Calculated properties

According to DFT-r2SCAN, Cu3Sr2O2Se2 (space group I4/mmm) has an O NQCC (absolute value) of 6.60 MHz, a maximum oxygen nuclear quadrupole resonance (NQR) frequency of 1.93 MHz, an EFG tensor eigenvalue V_zz for Se of 3.78 ×10²¹ V/m² and a η of the EFG at Se of 0.02. At the DFT-r2SCAN level, ScCuZn11 (space group C2/m) shows a Cu NQCC (absolute value) of 4.74 MHz and a maximum copper nuclear quadrupole resonance (NQR) frequency of 2.38 MHz. At the DFT-r2SCAN level, NaBaVO4 (sodium barium orthovanadate) (space group Cmcm) shows a Ba NQCC (absolute value) of 11.8 MHz, a maximum barium nuclear quadrupole resonance (NQR) frequency of 6.50 MHz, an EFG tensor eigenvalue V_zz for V of -2.50 ×10²¹ V/m², a η of the EFG at V of 0.54, a V NQCC (absolute value) of 3.14 MHz and a maximum vanadium nuclear quadrupole resonance (NQR) frequency of 0.653 MHz. According to r²SCAN+rVV10, Ba3LuYS6 (space group R-3c) has a S NQCC (absolute value) of 2.34 MHz and a maximum sulfur nuclear quadrupole resonance (NQR) frequency of 1.32 MHz. At the r²SCAN+rVV10 level, (NHXeSF5)(AsF6) (space group P-1) shows a S NQCC (absolute value) of 8.10 MHz and a maximum sulfur nuclear quadrupole resonance (NQR) frequency of 4.06 MHz. At the r²SCAN+rVV10 level, RbTcHCl6 (space group P1) shows a Tc NQCC (absolute value) of 33.9 MHz, a maximum technetium nuclear quadrupole resonance (NQR) frequency of 5.64 MHz, an EFG tensor eigenvalue V_zz for H of 0.83 ×10²¹ V/m², a η of the EFG at H of 0.16, a H NQCC (absolute value) of 0.057 MHz and a maximum hydrogen nuclear quadrupole resonance (NQR) frequency of 0.045 MHz. According to DFT-r2SCAN, In2Pd9Nb (space group P4/mmm) has an In NQCC (absolute value) of 13.9 MHz and a maximum indium nuclear quadrupole resonance (NQR) frequency of 2.32 MHz. According to r²SCAN+rVV10, Cu2KCs3P2 (space group Pm) has a Cu NQCC (absolute value) of 57.5 MHz and a maximum copper nuclear quadrupole resonance (NQR) frequency of 28.8 MHz.